First-principles data

compound	case	functional	remark	result
the reaction SiH3F* → SiH2F* + H* on Si-terminated PtSi(011) (axes b < a < c)	-	RPBE//rev-vdW-DF2	the reactant is unbound in this method, so this means little	activation barrier from the adsorbed reactant 0.45 eV
step c-[CH2CH2CH2CH2CH](ad) → c-[CH2CH2CH2CHCH](ad) + H(ad) on the Si-terminated (011) facet of IrSi (b < a < c)	-	optB88-vdW//rev-vdW-DF2	the same calculation in rev-vdW-DF2 missed its lab check	activation barrier from the adsorbed reactant 1.05 eV
CF3C(O)2CHC(CF3)O(a) → CHC(CF3)O(a) + CF3C(O)O(a) on the iridium (111) surface	-	rev-vdW-DF2	this method missed its lab check	activation barrier from the adsorbed reactant 0.16 eV
SiHI2* → SiHI* + I* on the Si-terminated (10-11) surface of hexagonal MoSi2	-	RPBE//rev-vdW-DF2	the surface itself rearranges; an adsorbate has partly split	activation barrier from the adsorbed reactant 0.06 eV
TiF3_ad → TiF2_ad + F_ad on TiSi2(021) (C49 phase, Si termination, axes b > c > a)	-	r²SCAN+rVV10//rev-vdW-DF2	the same calculation in rev-vdW-DF2 missed its lab check; the surface itself rearranges	activation barrier from the adsorbed reactant 0.77 eV
elementary step cyclo[CCCHCHCH]* ⟶ CHCHCHCC* on the Al-terminated (110) facet of Al3Ta	-	RPBE//rev-vdW-DF2	-	activation barrier from the adsorbed reactant 1.48 eV
RuO4* → RuO3* + O* on Ru(0001) precovered with 7.9 CO/nm²	in-plane cell area 1.02 nm²	rev-vdW-DF2	this method missed its lab check on clean surfaces' barriers; a bond is so stretched that an adsorbate may be little more than its pieces; an adsorbed state may be short-lived; it may split as it lands; a ligand has nearly left the adsorbed molecule; the top lies below the separated reactants or products	activation barrier from the adsorbed reactant -0.04 eV
*CH3C(CH2)(CH3)NH2 → *CH3C(CH)(CH3)NH2 + *H over Rh(111)	-	r²SCAN+rVV10//rev-vdW-DF2	the same calculation in rev-vdW-DF2 missed its lab check; the slab's lower magnetic state isn't used	activation barrier from the adsorbed reactant 0.29 eV
MoO2(CH3)F(a) → MoO2F(a) + CH3(a) on the molybdenum (110) surface	-	optB88-vdW//rev-vdW-DF2	the same calculation in rev-vdW-DF2 missed its lab check	activation barrier from the adsorbed reactant 0.24 eV
reaction Sc(C2H5)Cp2* → ScCp2* + C2H5* on Al/Sc-terminated Al3Sc(111)	-	rev-vdW-DF2	this method missed its lab check; the saddle has no imaginary mode on a rigid slab	activation barrier from the adsorbed reactant 0.01 eV
dissociation of adsorbed CNH into adsorbed CN and an adsorbed H atom on Ni-terminated δ-Ni2Si(100) (axes b < a < c)	-	r²SCAN+rVV10//rev-vdW-DF2	the same calculation in rev-vdW-DF2 missed its lab check	activation barrier from the adsorbed reactant 0.89 eV
HCHO* dissociation to HCO* and H* on NiSi(010) with mixed Ni/Si termination (indexed with b < a < c)	-	rev-vdW-DF2	this method missed its lab check	activation barrier from the adsorbed reactant 0.88 eV; energy of the transition state relative to the gas-phase reactant -1.50 eV
reaction Mo(NH2)Cp2* → Mo(NH2)(Cp)* + (Cp)* on Mo/N-terminated β-Mo2N(001)	-	rev-vdW-DF2	this method missed its lab check	activation barrier from the adsorbed reactant 0.73 eV
the reaction CHCHCHCCH* → CHCHCH* + CHC* on Si-terminated MnP-type RhSi(011) (axes b < a < c)	-	optB88-vdW//rev-vdW-DF2	the same calculation in rev-vdW-DF2 missed its lab check	activation barrier from the adsorbed reactant 1.34 eV
W(C2H5)Cl4(a) → WCl4(a) + C2H5(a) on the tungsten (110) surface	-	rev-vdW-DF2	this method missed its lab check; only an estimate, as no saddle converged	activation barrier from the adsorbed reactant 0.39 eV
reaction SiC* → C* + Si* on Al-terminated γ-TiAl(110)	-	optB88-vdW//rev-vdW-DF2	the same calculation in rev-vdW-DF2 missed its lab check	activation barrier from the adsorbed reactant 0.66 eV
the reaction CH3CO* → CH3C* + O* on Cu(111)	-	RPBE//rev-vdW-DF2	-	activation barrier from the adsorbed reactant 1.95 eV
elementary step Ta(HI)(NH)I2(ad) → Ta(NH)I2(ad) + HI(ad) on ε-TaN(10-11) terminated by N atoms	-	optB88-vdW//rev-vdW-DF2	the same calculation in rev-vdW-DF2 missed its lab check; only an estimate, as no saddle converged	activation barrier from the adsorbed reactant 0.07 eV
reaction Al(N(CH3)2)3* → Al(N(CH3)2)2* + N(CH3)2* on Al-terminated θ-CuAl2(001)	-	rev-vdW-DF2	this method missed its lab check	activation barrier from the adsorbed reactant 0.87 eV; energy of the transition state relative to the gas-phase reactant -1.82 eV
the reaction Ti(Cp)* → Ti* + (Cp)* on Si-terminated TiSi(210) (axes b < c < a)	-	r²SCAN+rVV10//rev-vdW-DF2	the same calculation in rev-vdW-DF2 missed its lab check; DFT didn't follow the whole path	activation barrier from the adsorbed reactant 2.04 eV
the reaction CH3C(CH3)N* → CH3C(CH2)N* + H* on Si-terminated TaSi2(10-12)	-	rev-vdW-DF2	this method missed its lab check	activation barrier from the adsorbed reactant 1.14 eV
CH2C* → CHC* + H* on the Si-terminated tetragonal WSi2(112) surface	-	optB88-vdW//rev-vdW-DF2	the same calculation in rev-vdW-DF2 missed its lab check; the surface itself rearranges	activation barrier from the adsorbed reactant 1.11 eV
reaction Al(CH3)* → Al* + CH3* on Al/Ni-terminated NiAl(110) precovered with 12.8 Al per nm²	in-plane cell area 0.94 nm²	r²SCAN+rVV10//rev-vdW-DF2	the same calculation in rev-vdW-DF2 missed its lab check on clean surfaces' barriers	activation barrier from the adsorbed reactant 0.69 eV; energy of the transition state less that on the clean surface, both relative to the gas -0.60 eV
cyclo[CH2CH2CH2CHCH]_ads → cyclo[CH2CH2CHCHCH]_ads + H_ads at the Al/Rh-terminated RhAl(110) surface	-	RPBE//rev-vdW-DF2	-	activation barrier from the adsorbed reactant 0.91 eV; energy of the transition state relative to the gas-phase reactant 0.84 eV